First-principles data

Compound & Space group & Functional & Calculated band gap [eV] \\
\hline
AuAgTe & Cmcm & r2SCAN+D4 & 0.1 \\
CsPbClF2 & P4mm & HSE06 & 4.2 \\
InSbBr$_6$ & C2 & HSE06 & 2.9 \\
In$_2$ScLiBr$_6$ & Fm-3m & r2SCAN+rVV10 & 3.2 \\
Sr$_4$SiI$_4$ & C2/m & HSE06 & 1.0 \\
Ca$_4$ICl$_3$F$_4$ & P4mm & vdW-DF3-opt2 & 4.9 \\
Cs$_2$HI$_3$Cl$_2$ & C2/m & DD-r2SCANH with spin-orbit coupling & 3.5 \\
In$_4$As$_2$Se$_3$ & P1 & HSE06 & 1.2 \\